Simulation summary

crystal & system & functional & remark & result \\
\hline
amorphous lanthanum tantalum zirconium oxide (La0.78Ta0.14Zr0.08O1.68) & - & r2SCAN+rVV10 & a learned potential made the glass & dens. 6.46 g cm⁻³ \\
amorphous Si2N2O & holes trapped by the film itself, mean value for the sites sampled & HSE & this method missed its lab check in oxides; a learned potential made the glass & unrelaxed charge transition level from E_VBM, +2 → +1 in the +2 geometry 3.78 eV; E_CBM − ε_vert(+2→+1) 1.03 eV; unrelaxed charge transition level from E_VBM, +1 → 0 in the +1 geometry 1.60 eV; E_CBM − ε_vert(+1→0) 3.09 eV \\